Computed values

When ordered TlBr0.5Cl0.5 (space group P4/mmm) is calculated with PBE (remark: doubtful: it includes the strain energy of another functional's geometry), the mixing energy relative to TlBr and TlCl in the Fm-3m structure is 6.560 meV/atom.